Computed values

Q: What does PBEsol give for a (101)-oriented Ti2RuNi2Al5 surface (P4/mmm) (5.7 Å film)?
A: The work function is 3.93 eV.

Q: What does r2SCAN give for a (001)-oriented CoVO4 surface (C2/m) (5.9 Å film)?
A: The work function is 5.98 eV.

Q: What does rVV10 give for an atomically thin sheet of NbSiSe (P4/nmm) (3 layers)?
A: The work function is 4.70 eV.

Q: What does WC give for a (001)-oriented Ca4Mg surface (P-42_1c) (15.4 Å film)?
A: The work function is 1.61 eV.

Task: estimate the PBEsol result for a (001)-oriented FeCo4Ni4 surface (I4/mmm) (3.5 Å film).
Answer: work function 4.86 eV

Q: What does PBEsol give for a (001)-oriented Zr2CuSi4 surface (Cmcm) (3.7 Å film)?
A: The work function is 4.33 eV.

Q: What does r2SCAN+SOC give for a (100)-oriented HfCu2Si2 surface (I4/mmm) (3.7 Å film)?
A: The work function is 4.40 eV.

Q: What does r2SCAN+D3(BJ) give for the (11-20) surface of NaCd4As3 (R-3m) (11.1 Å film)?
A: The work function is 4.56 eV.